Simulation summary

[HSE] Si₂CNF [P3m1]: calculated least direct gap = 5.05 eV
[r2SCAN+rVV10] Ac₂NiPdO₆ [R-3]: density = 9.46 g/cm³, energy above competing phases = -27 meV/atom, cohesive energy = 5.83 eV/atom
[GGA-PBE] CuPtF₆ [P-1]: energy of formation = -1.40 eV/atom
[vdW-DF3-opt2] AgHg₂AuO₄ [P-1]: density = 10.52 g/cm³, energy above competing phases = 25 meV/atom
[r²SCAN] Ba₂Ca₂Fe₄O₉ [I4/mmm]: energy of formation = -2.31 eV/atom
[r2SCAN+rVV10] Pa2VO6 [C2/c]: energy of formation = -3.59 eV/atom
[HSE] Li₂MgSn [F-43m]: calculated least direct gap = 2.12 eV
[r²SCAN] Li₄UO₅ [I4/m]: shear modulus = 55 GPa, Young's modulus = 137 GPa
[r2SCAN+U] Na2NiAlO4 [P2/m]: energy of formation = -2.10 eV/atom
[r²SCAN] Eu₂RhSi₃ [C222₁]: volume = 20.8 Å³/atom
[HSE] MnTcO₃ [R3c]: calculated least direct gap = 2.66 eV, density = 6.09 g/cm³
[r²SCAN] LuB₂C₂ [P4/mbm]: density = 7.57 g/cm³, energy above competing phases = 30 meV/atom, cohesive energy = 6.87 eV/atom, states at Fermi level = 0.15 per eV per atom
[GGA-PBE] LaRhB [P6₃/mmc]: density = 7.70 g/cm³, energy above competing phases = 190 meV/atom, cohesive energy = 5.87 eV/atom, states at Fermi level = 0.87 per eV per atom
[r²SCAN] CaZn₂Ga₂ [I4/mmm]: net moment = 0.00 μB/atom
[r2SCAN0] vaterite-type YBO3 [C2/c]: calculated least direct gap = 8.37 eV, density = 4.57 g/cm³, energy above competing phases = -91 meV/atom
[r2SCAN+D4] IrTeI [Pmmn]: density = 8.55 g/cm³, energy above competing phases = 31 meV/atom, states at Fermi level = 0.13 per eV per atom